Computed values

C adsorbed on L1_2-Al3Zr(111) (one atom per surface cell) (116 Å² surface cell) was studied in DFT (r2SCAN), where its d(Al–C), mean over bonds between added atoms and substrate equals 1.96 angstrom and its d(Zr–C), mean over bonds between added atoms and substrate equals 2.49 angstrom.
Al-terminated L12 Al3Sc(100) with one adsorbed C atom per cell (134 Å² surface cell) was studied in DFT (r2SCAN), where its d(Al–C), mean over bonds between added atoms and substrate equals 2.02 angstrom and its d(Sc–C), mean over bonds between added atoms and substrate equals 2.46 angstrom.